DFT (LDA) predicts that MgZnGe<sub>2</sub>O<sub>6</sub> (R3) has an elastic Debye temperature of 615.1 K.
PET-OMat-S (machine-learned potential) predicts that CuPt-ordered GaAlAs<sub>2</sub> (R3m) has an elastic Debye temperature of 348.1 K.
PET-OMat-S (machine-learned potential) gives Al<sub>3</sub>PSb<sub>2</sub> (Imm2) an elastic Debye temperature of 331.7 K.
DFT-PBEsol predicts that beta-magnesium arsenide has an elastic Debye temperature of 327.0 K.
DFT (LDA) predicts that CuAu-I ordered InGaAs<sub>2</sub> (P-4m2) (remark: doubtful) has an elastic Debye temperature of 277.0 K.
DFT-r2SCAN predicts that Y<sub>2</sub>AlN<sub>3</sub> (Immm) has an elastic Debye temperature of 608.6 K.
DFT-PBEsol gives ZnGaAlSe<sub>4</sub> (I-4) an elastic Debye temperature of 266.8 K.
DFT-PBEsol predicts that AgCu<sub>3</sub>O<sub>2</sub> (R-3m) has an elastic Debye temperature of 178.9 K.
MACE-MPA-0+D3(BJ) (machine-learned potential) gives GaAlP<sub>2</sub> (Pmn2<sub>1</sub>) an elastic Debye temperature of 437.3 K.
DFT-PBEsol gives HgZnS<sub>2</sub> (P6<sub>3</sub>mc) an elastic Debye temperature of 226.1 K.
DFT-PBE gives Li<sub>2</sub>TaSbO<sub>6</sub> (R3) an elastic Debye temperature of 596.2 K.
DFT-PBE gives GaP (gallium phosphide) (R-3m) an elastic Debye temperature of 422.4 K. As measured, GaP (sphalerite, F-43m) has a Debye temperature of 446 K.
DFT-PBE gives Ga<sub>4</sub>PAs<sub>2</sub>Sb (Pm) (remark: doubtful) an elastic Debye temperature of 313.3 K.
DFT-PBE predicts that NiMo (P4/mmm) has an elastic Debye temperature of 430.5 K.
DFT-PBEsol predicts that Al2InN3 (Immm) has an elastic Debye temperature of 761.2 K.
MACE-MPA-0 (machine-learned potential) predicts that GaAl<sub>4</sub>P<sub>5</sub> (Imm2) has an elastic Debye temperature of 489.6 K.
vdW-DF-cx predicts that NaAu3Se2 (P-3m1) has an elastic Debye temperature of 114.9 K.
DFT-PBE predicts that TiGeO4 (Cmmm) has an elastic Debye temperature of 730.7 K.
DFT-r2SCAN gives Ga<sub>2</sub>AlAs<sub>2</sub>Sb (P3m1) an elastic Debye temperature of 329.7 K.
DFT-PBE predicts that ordered In$_{0.25}$Ga$_{0.25}$Al$_{0.5}$P (P$\bar{4}$m2) has an elastic Debye temperature of 418.9 K.
r2SCAN+rVV10 gives Pb<sub>2</sub>SnTiO<sub>6</sub> (P4mm) an elastic Debye temperature of 386.8 K.
DFT-PBEsol gives Nb<sub>3</sub>Al<sub>5</sub> (Pmmm) an elastic Debye temperature of 488.5 K.
PET-OMAD-S (machine-learned potential) gives GeSi<sub>7</sub>C<sub>8</sub> (Pm) an elastic Debye temperature of 1032 K.
DFT (LDA) predicts that Ag<sub>5</sub>NiSn<sub>2</sub> (Pmm2) has an elastic Debye temperature of 235.4 K.
DFT-PBEsol predicts that WSi2O6 (C222) has an elastic Debye temperature of 284.8 K.
DFT-r2SCAN predicts that hcp aluminum has an elastic Debye temperature of 445.3 K. When Al (fcc, Fm-3m) is measured, the Debye temperature is 390 K (calorimetric).
DFT-PBE predicts that CoZnTe<sub>2</sub> (R-3m) has an elastic Debye temperature of 201.8 K.
GFN1-xTB (tight binding) predicts that Al5P2As3 (Imm2) has an elastic Debye temperature of 376.1 K.
PET-MAD-S 1.6 (machine-learned potential) predicts that Sn<sub>3</sub>CGe<sub>2</sub> (Cm) has an elastic Debye temperature of 270.7 K.
PET-MAD-S 1.6 (machine-learned potential) gives Al<sub>4</sub>P<sub>3</sub>As (Pmm2) an elastic Debye temperature of 490.7 K.
DFT-PBEsol gives BC<sub>2</sub>P (Pmm2) an elastic Debye temperature of 1435 K.
DFT-PBE predicts that IrCoAl2 (Fm-3m) has an elastic Debye temperature of 434.1 K.